{"compound": "Mg5Se4S", "space_group": "Immm", "system": "S vacancy", "method": "r2SCAN with HSE06 band edges", "remark": "further charges may be stable", "N_unpaired (q = +2)": 0.00, "N_unpaired (q = +1)": 1, "N_unpaired (q = 0)": 0.00}
{"compound": "strontium calcium oxide (SrCa5O6)", "space_group": "C2/m, no. 12", "system": "Fe-on-Ca substitution, Wyckoff position 4h (0, 0.17, 0.5)", "method": "r2SCAN with HSE06 band edges", "N_unpaired (q = +3)": 3, "N_unpaired (q = +2)": 4, "N_unpaired (q = +1)": 5, "N_unpaired (q = 0)": 4, "N_unpaired (q = -1)": 3}
{"compound": "magnesium cadmium sulfide (MgCd3S4)", "space_group": "P-43m, no. 215", "system": "Mg vacancy", "method": "r2SCAN+rVV10 with HSE06 band edges", "remark": "further charges may be stable", "N_unpaired (q = +4)": 0.00, "N_unpaired (q = +2)": 0.00, "N_unpaired (q = -1)": 1, "N_unpaired (q = -2)": 0.00}
{"compound": "V2Te2O9", "space_group": "P21/c, no. 14", "system": "Si-on-vanadium substitution, Wyckoff position 4e at (0.29, 0.54, 0.26)", "method": "r2SCAN with HSE06 band edges", "N_unpaired (q = +2)": 1, "N_unpaired (q = +1)": 0.00, "N_unpaired (q = 0)": 1, "N_unpaired (q = -1)": 0.00}
{"compound": "BeGeN2", "space_group": "Pna21", "system": "interstitial Ge", "method": "r2SCAN with HSE06 band edges", "remark": "further charges may be stable", "N_unpaired (q = +4)": 0.00, "N_unpaired (q = +2)": 0.00, "N_unpaired (q = 0)": 0.00, "N_unpaired (q = -1)": 1, "N_unpaired (q = -3)": 1}
{"compound": "Mg4ZrN4", "space_group": "P-1", "system": "Mg on Zr's site", "method": "r2SCAN with HSE06 band edges", "N_unpaired (q = -1)": 1, "N_unpaired (q = -2)": 0.00}
{"compound": "orthorhombic zinc silicon nitride", "space_group": "Pna21, no. 33", "system": "N-on-Zn antisite", "method": "r2SCAN with HSE06 band edges", "N_unpaired (q = +2)": 1, "N_unpaired (q = +1)": 0.00, "N_unpaired (q = 0)": 1, "N_unpaired (q = -1)": 2, "N_unpaired (q = -2)": 1, "N_unpaired (q = -3)": 0.00}
{"compound": "Ga4AsP3", "space_group": "P-43m", "system": "Mn on Ga's site", "method": "r2SCAN with HSE06 band edges", "N_unpaired (q = 0)": 4, "N_unpaired (q = -1)": 5}
{"compound": "gold aluminum telluride (AuAlTe2)", "space_group": "Ibam, no. 72", "system": "interstitial H atom", "method": "r2SCAN+rVV10 with HSE06 band edges", "N_unpaired (q = +1)": 0.00, "N_unpaired (q = 0)": 1}
{"compound": "Nb2P4O15", "space_group": "P21, no. 4", "system": "O vacancy, on the 2a site, fractional coordinates 0.48, 0.77, 0.72", "method": "r2SCAN with HSE06 band edges", "remark": "further charges may be stable", "N_unpaired (q = +2)": 0.00, "N_unpaired (q = +1)": 1, "N_unpaired (q = 0)": 0.00}
{"compound": "Rb2Li2SiO4", "space_group": "P-1, no. 2", "system": "Mg-on-Li substitution, Wyck. 2i, x/a = 0.43, y/b = 0.19, z/c = 0.44", "method": "r2SCAN with HSE06 band edges", "remark": "further charges may be stable", "N_unpaired (q = +1)": 0.00, "N_unpaired (q = 0)": 1}
{"compound": "stannite-type CuZn2GaS4", "system": "Si-on-Ga substitution", "method": "r2SCAN with HSE06 band edges", "N_unpaired (q = +1)": 0.00, "N_unpaired (q = 0)": 1, "N_unpaired (q = -1)": 0.00}
{"compound": "gallium aluminum arsenide (GaAl3As4)", "space_group": "P-43m, no. 215", "system": "As-on-Al antisite", "method": "r2SCAN with HSE06 band edges", "N_unpaired (q = +2)": 0.00, "N_unpaired (q = +1)": 1, "N_unpaired (q = 0)": 0.00}
{"compound": "wurtz-kesterite CZSiS", "system": "Zn vacancy", "method": "r2SCAN with HSE06 band edges", "remark": "further charges may be stable", "N_unpaired (q = -1)": 1, "N_unpaired (q = -2)": 0.00}
{"compound": "β-NaFeO2-type magnesium silicon nitride", "system": "C-on-N substitution, on the 4a site, fractional coordinates 0.11, 0.16, 0.42", "method": "r2SCAN with HSE06 band edges", "N_unpaired (q = +1)": 2, "N_unpaired (q = 0)": 1, "N_unpaired (q = -1)": 0.00}
{"compound": "cubic scandium(III) fluoride", "system": "Ti-on-Sc substitution", "method": "r2SCAN with HSE06 band edges", "N_unpaired (q = +1)": 0.00, "N_unpaired (q = 0)": 1, "N_unpaired (q = -1)": 2}